- MgCdI4 (P2/m), sheet, 1 layer: r²SCAN+D3(BJ) ionisation energy 6.62 eV
- titanium rhodium silicide TiRhSi, (100) thin film, approximately 12 Å thick, with Ta on the outermost Ti sites: r2SCAN electron work function 3.72 eV
- Sc$_{2}$O$_{2}$ClBr, Se substitutional on Br (Se$_{Br}$) in a sheet, on 1 of 4 sublattice sites: PBEsol (remark: doubtful) electron work function 6.69 eV
- MoPt2-type WPt$_{2}$, Be substitutional on Pt (Be$_{Pt}$), on 1 of 18 sublattice sites: HSE06 density of states N(E) averaged over approximately E$_{F}$ ± 0.4 eV 0.400 states/eV per atom
- lithium strontium chromium fluoride LiSrCrF$_{6}$ (P312), neutral Cr self-interstitial (Cr$_{i}$), pure-element reservoirs, 27-atom supercell: PBEsol energy of formation 3.28 eV
- Ti$_{3}$Pt$_{2}$Ga intermetallic (P4/mmm): r2SCAN cell parameter a 2.808 Å, c-axis lattice parameter 11.66 Å
- V$_{5}$Al intermetallic (Cmmm), (100)-oriented surface, 8.6 Å thick: HSE12s density of states N(E) averaged over approximately E$_{F}$ ± 0.2 eV 0.866 states/eV per atom
- VAu$_{6}$Ag intermetallic (P4/mmm), neutral Au on the vanadium site (Au$_{V}$), pure-element reservoirs, 32-atom supercell: r²SCAN+rVV10 (remark: doubtful: it includes the strain energy of another functional's geometry) energy of formation 0.01 eV
- Zr$_{5}$Zn intermetallic (P4/mmm), (110)-oriented surface, 8.9 Å thick: optB88-vdW electron work function 4.23 eV
- HgZn2S2Te (P3m1): HISS computed maximum gap around the Fermi energy 1.079 eV, computed energy gap between occupied and unoccupied states 1.079 eV
- CaAg2ZnF8 (C2/m), (010) surface, 10.3 Å film: r²SCAN+SOC density of states N(E) averaged over approximately E$_{F}$ ± 0.2 eV 0.486 states/eV per atom
- C15 HfCo$_{2}$ (Fd$\bar{3}$m), Ni substitutional on Co (Ni$_{Co}$), on 1 of 16 sublattice sites: r2SCAN cell parameter a 6.874 Å, ⟨d$_{NN}$⟩ (dopant site, 6-fold coordination) 2.448 Å, lattice volume change on a per-atom basis -0.188 %
- Zr3SnO8 (P-43m), Hf substituting for Zr, 1 in 12: DD-r²SCANH computed maximum gap around the Fermi energy 6.374 eV, computed energy gap between occupied and unoccupied states 6.374 eV
- MoRu$_{6}$ intermetallic (C2/m), (001)-oriented surface, 11.9 Å thick: optB88-vdW computed VBM–CBM gap 0.00 eV
- TaFe$_{4}$Al$_{3}$ intermetallic (P4/mmm), (110)-oriented surface, 8.3 Å thick: r2SCAN surface formation energy 1.72 J m-2
- SrCaAuSi3 (Fmmm), neutral Ca-on-Sr antisite, 24-atom cell, from the pure elements: MS-B86bl (remark: doubtful: it includes the strain energy of another functional's geometry) energy of formation -0.02 eV
- MnAu$_{9}$Ag$_{2}$ intermetallic (P4/mmm), neutral interstitial O atom (O$_{i}$), 24-site supercell: r2SCAN (remark: not the ground state) density of states N(E) averaged over approximately E$_{F}$ ± 0.4 eV 0.279 states/eV per atom, spin polarization P close to the Fermi level -7.13 %, total spin moment per cell 9.332 μ_B, largest atomic spin magnetic moment 4.387 μ_B
- wurtz-stannite MgCu$_{2}$SiS$_{4}$, Re substitutional on Cu (Re$_{Cu}$), on 1 of 8 sublattice sites: TM (remark: doubtful: differences from other cells or methods may come from unequal k-meshes, smearings or other settings) largest atomic spin magnetic moment 1.111 μ_B
- gallium aluminum arsenide Ga$_{4}$Al$_{3}$As$_{7}$ (P1), Pb substitutional on Al (Pb$_{Al}$) (site 2 of 2), on 1 of 6 sublattice sites: PBEsol (remark: doubtful: the moment doesn't fit the electron count, so bands are partly filled on this k-mesh) total spin moment per cell 0.667 μ_B, largest atomic spin magnetic moment 0.067 μ_B
- Cd$_{4}$Se$_{3}$S (P$\bar{4}$3m): Stillinger-Weber (force field) mean atomic volume 27.0 Å3/atom
- niobium tin platinum sulfide NbSnPtS$_{6}$ (P3m1), Al substitutional on Pt (Al$_{Pt}$), on 1 of 4 sublattice sites: HSE06 (remark: doubtful: it includes the strain energy of another functional's geometry) substitution energy E$_{sub}$ -0.87 eV
- LiNbO3-type LiReO$_{3}$, neutral Li on the Re site (Li$_{Re}$), 40-site supercell: HISS density of states N(E) averaged over approximately E$_{F}$ ± 0.4 eV 0.207 states/eV per atom
- RuPdGa$_{2}$ intermetallic (P4/mmm), (110)-oriented surface, 8.6 Å thick: r2SCAN density of states N(E) averaged over approximately E$_{F}$ ± 0.2 eV 0.417 states/eV per atom
- yttrium hafnium phosphide YHfP$_{2}$ (R$\bar{3}$m), (11$\bar{2}$0)-oriented surface, 7.6 Å thick: PBEsol density of states N(E) averaged over approximately E$_{F}$ ± 0.2 eV 0.418 states/eV per atom